gas-phase dissociative ionization e⁻ + Ru(allyl)(cod) → Ru(allyl)⁺ + cod + 2 e⁻, cod: 1,5-cyclooctadiene by ωB97M-V//ωB97X-D3(BJ) (remark: not checked against measurements) => thermodynamic energy threshold E_thr at 0 K 9.42 eV
amorphous InGaZnO_x (In/Ga/Zn molar ratio 2/1/1), O atom (of a hydroxyl; neighbours In at 2.17 Å (which has 5 O), In at 2.29 Å (6 O), In at 2.37 Å (6 O); H at 0.986 Å; 0.99 Å from the defect) at interstitial H (charge +1; as a hydroxyl; nearest metals In at 2.5 Å, Ga at 2.7 Å, In at 2.7 Å, In at 2.8 Å and In at 3.1 Å), 1 eV line broadening, absolute energy scale set by the measured peak of ZnO by r2SCAN with a full core hole (remark: not checked against measurements; a learned potential made the glass) => maximum cross-section σ_max of the 1st of 2 O K-edge absorption peaks 1.24 Mb, maximum cross-section σ_max of O K-edge absorption peak 2 of 2 0.35 Mb
a-SiO2 with a surface OH coverage of 4.1 per nm², reaction O-[C3H9Si]* + Ru(EtCp)2 → O-Ru(EtCp)* + [C3H9Si]EtCp (Ru(EtCp)2 = bis(ethylcyclopentadienyl)ruthenium) at a full inhibitor layer of (dimethylamino)trimethylsilane (bound by SiMe3(NMe2) + H* → SiC3H9* + C2H7N; 2.8 per nm²), less one molecule per cell,, 1.45 nm² of surface per supercell by rev-vdW-DF2//r2SCAN+rVV10 (remark: not checked against measurements; one patch of a glass that a learned potential made; the separated products may be too high; the slab has a lower form) => reaction energy including product desorption, relative to the separated reactants 3.70 eV
AlAs (aluminium arsenide), hydrogen-for-arsenic substitution, charge state +2, off-center H, free-carrier scattering neglected, defect concentration 1×10²⁰ cm⁻³ by PBEsol (partly with r2SCAN force constants) + T-matrix and Boltzmann transport (remark: the same calculation in r2SCAN missed its lab check on dopants that give free carriers; the defect's scattering is probably a little low) => LTC at 300 K with a 20 nm boundary MFP 4.96 W/(m·K), LTC at 300 K with a 100 nm boundary MFP 8.42 W/(m·K), LTC at 300 K with a 1000 nm boundary MFP 13.2 W/(m·K)
SiH2(NMe2)2 adsorbed on bare monoclinic HfO2(-111), coverage 0.76 per nm², intact by r2SCAN+rVV10 => net charge of the adsorbed species by Bader partitioning 0.18 e, vacuum level shift upon adsorption -0.32 eV
Mo(110) bearing 0.9 terrace Cl per nm², etch step *MoO2 + *Cl → MoO2Cl(g) (the Mo is an adatom, and takes Cl from the terrace), periodic surface cell, 1.12 nm² in area by r2SCAN+rVV10 (remark: not checked against measurements) => reaction energy to the adsorbed products, before desorption 0.76 eV, energy change to the adsorbed product in its lowest-energy binding mode found 0.53 eV
gaseous tetrakis(trifluorophosphine)nickel (Ni(PF3)4), F atom (bonded to P; one of 12 alike), isolated gas-phase molecule by r2SCAN on r2SCAN+rVV10 geometries => ground-state q_Bader(F) -0.80 e, Bader charge of F with the core hole (hole charge included) -0.02 e
the reaction CHNH* → HCN* + H* on N-terminated ε-TaN(10-11) by RPBE//rev-vdW-DF2 (remark: not checked against measurements) => reaction energy at infinite separation of the adsorbed species -0.34 eV
pristine (010) facet of Pnma NiSi (smallest lattice constant b), C atom (bonded to O and W, and to Si of the surface) of intact adsorbed W(CO)6, adsorbed at a surface density of 0.89 × 10¹⁴ per cm² by r2SCAN+rVV10 (remark: the thin slab distorts; the surface is metastable, as it has a lower form; a bond of the surface opens) => bond length d(C-O) 1.30 Å, bond length d(C-W) 2.17 Å, bond length between adsorbate C and surface Si 1.85 Å, z − z(top heavy atom of the adsorbate-free surface) 1.5 Å
the reaction CH2CHCHCO* → CHCHCHCO* + H* on Ru(0001) by harmonic transition-state theory on RPBE//rev-vdW-DF2 => log10 k_fwd (s⁻¹) at 200 °C 8.7, log10 k_fwd (s⁻¹) at 300 °C 9.4, log10 k_fwd (s⁻¹) at 400 °C 9.9, log₁₀(k_−1/s⁻¹), reverse step, per site with θ = 1 for each reacting adsorbate, T = 300 °C 6.3, log10 of the reactive sticking coefficient at 300 °C 0.0
O-site N dopant in amorphous InGaZnO (In/Ga/Zn = 3/2/1), fourfold-coordinated O site, originally 1.88 Å from Ga, 1.98 Å from Zn, 2.36 and 2.58 Å from two In, Fermi level at the bottom of the conduction band, ½N2 and ½O2 as references by HISS (remark: a learned potential made the glass; not checked against measurements, and a related check on crystals missed; a single hole may be bound too weakly; one site in one model) => defect formation energy, q = 0 4.41 eV
Si (elemental silicon), substitutional zinc atom complexed with a substitutional zinc atom, charge +1, spin 1/2, about C2h symmetry, nucleus: Si with 4 Si at 2.35 to 2.36 Å, 5.9 Å from the atom with the most spin, mean of 4 alike by r2SCAN on HSE06 geometries (remark: probably depends on the cell's size; sensitive to the k-mesh; rough, as it's sensitive to the k-mesh; the isotropic part lacks core polarization) => A_iso(²⁹Si) -2.02 MHz, anisotropic part b of the silicon-29 hyperfine interaction (where A∥ = a + 2b) -1.20 MHz
Al(CH3CH(CH2)CH3)Cp adsorbed on Al-terminated γ-TiAl(110) by rev-vdW-DF2 => shortest bond from adsorbate Al to surface Al 2.72 Å, d(Al_ads–Ti_surf), shortest 2.73 Å, d(C_ads–Al_surf), shortest 2.40 Å, length of the longest Al-C bond within the adsorbed species 2.25 Å, maximum C–C bond distance in the adsorbate 1.54 Å
amorphous InGaZnO_x (In/Ga/Zn molar ratio 1/1/4), H atom (of a hydroxyl; nearest O at 1.015 and 1.50 Å; its O has Zn at 1.94 Å (which has 4 O), In at 2.06 Å (3 O)) at interstitial H (charge -1; as a hydroxyl; nearest metals Zn at 2.2 Å, Zn at 2.3 Å, In at 2.5 Å, Zn at 2.7 Å and Zn at 2.9 Å) by LAK on r2SCAN geometries (remark: such values missed their lab check, which had only other elements; a learned potential made the glass; metals trap two of the electrons, and in HSE06 such forms are almost never as stable as charge +1; includes a lasting rearrangement of the glass) => nuclear quadrupole coupling constant C_Q of ²H 0.151 MHz, quadrupolar asymmetry parameter ηQ 0.17
bilayer of α-In2Se3-type Ga2S3 (fourfold side down) on α-In2Se3-type Ga2S3 (fourfold side up) sliding from AcBbA BaAcB to AcBbA CbBaC stacking, bottom-up stacking notation, uppercase anions by DFT (LDA) (remark: not checked against measurements) => a (constrained to the monolayer lattice constant aML) 3.554 Å, peak interlayer shear stress (out of AcBbA CbBaC stacking) 325 MPa
gas-phase dissociative ionization e⁻ + Rh(CO)(CNMe) → Rh(CO)⁺ + CNMe + 2 e⁻, CNMe: methyl isocyanide by B2GP-PLYP-D3(BJ)//ωB97X-D3(BJ) (remark: not checked against measurements) => thermodynamic energy threshold E_thr at 0 K 9.89 eV